| compound | symmetry | case | functional | remark | surface energy γ [J/m^2] |
|---|---|---|---|---|---|
| AlBaGeF(101) slab | P4/nmm, tetragonal | film 3.9 angstroms in thickness | DFT-r2SCAN | - | 0.65 |
| Co₂Fe(001) slab | C2/m, monoclinic | film 15.8 angstroms in thickness | PET-OMat-S (machine-learned potential) | - | 2.68 |
| La₂SrP(112̄0) slab | R3m, rhombohedral | film 8.1 angstroms in thickness | DFT-PBEsol | - | 0.77 |
| ZnHgS₂(010) slab | Pna2₁, orthorhombic | film 4.0 angstroms in thickness | DFT-PBEsol | - | 0.28 |
| HgGe₂S₂(112̄0) slab | R3̄m, rhombohedral | film 5.4 angstroms in thickness | PET-OMAD-S (machine-learned potential) | - | 0.33 |
| W7Ag | Cmmm | (010) surface, 6.6 Å film | DFT-PBEsol | - | 3.20 |
| NiTaP(100) slab | Pnma, orthorhombic | film 6.0 angstroms in thickness | PET-OMat-S (machine-learned potential) | - | 2.33 |
| Ag₄Au(110) slab | I4/mmm, tetragonal | film 6.1 angstroms in thickness | DFT (LDA) | doubtful: it includes the strain energy of another functional's geometry | 1.54 |
| tetragonal sodium aluminum hydride(101) slab | - | film 9.0 angstroms in thickness | WC | doubtful: it includes the strain energy of another functional's geometry | 0.26 |
| USbS | P4/nmm | (100) surface, 8.0 Å film | DFT-PBEsol | - | 0.85 |
| HgCdSSe(100) slab | Pmn2₁, orthorhombic | film 4.2 angstroms in thickness | DFT-HSE06 | - | 0.17 |
| Y2PtTe | R3m | (11-20) surface, 6.2 Å film | r2SCAN+SOC | doubtful: it includes the strain energy of another functional's geometry | 1.07 |
| silver aluminium selenide(112̄0) slab | P3m1, trigonal | film 7.4 angstroms in thickness | SevenNet-0 (machine-learned potential) | - | -0.12 |
| ZnAg₄Pd₅(110) slab | P4/mmm, tetragonal | film 4.0 angstroms in thickness | HSE12 | doubtful: it includes the strain energy of another functional's geometry | 1.14 |
| Ni₂CoFe(112̄0) slab | P3̄m1, trigonal | film 7.4 angstroms in thickness | MEAM (force field) | - | 2.07 |
| Al₅CuNi₃Ir(110) slab | P4mm, tetragonal | film 4.1 angstroms in thickness | HISS | doubtful: it includes the strain energy of another functional's geometry | 1.87 |
| AlCoTa₄(101) slab | P4/mcc, tetragonal | film 7.8 angstroms in thickness | EAM (force field) | - | 1.88 |
| CdPb₄Te₅(100) slab | C2/m, monoclinic | film 3.9 angstroms in thickness | DFT-HSE06 | - | 0.30 |
| RuTi₄(112̄0) slab | R3̄m, rhombohedral | film 8.8 angstroms in thickness | PET-OMat-S (machine-learned potential) | - | 1.88 |
| MgZn3S4 | Cm | (010) surface, 3.8 Å film | DFT-PBEsol | - | 0.43 |
| Ni₈Sb(001) slab | I4/mmm, tetragonal | film 7.2 angstroms in thickness | r2SCAN+rVV10 | doubtful: it includes the strain energy of another functional's geometry | 2.36 |
| tetragonal Heusler SnRh₂Fe(100) slab | - | film 4.1 angstroms in thickness | DFT-r2SCAN | - | 1.80 |
| Sc2SiTe | R-3m | (10-10) surface, 5.7 Å film | PET-MAD-S 1.6 (machine-learned potential) | - | 1.19 |
| SnBeSb₂(110) slab | I4̄2d, tetragonal | film 10.7 angstroms in thickness | rev-vdW-DF2 | doubtful: it includes the strain energy of another functional's geometry | 0.76 |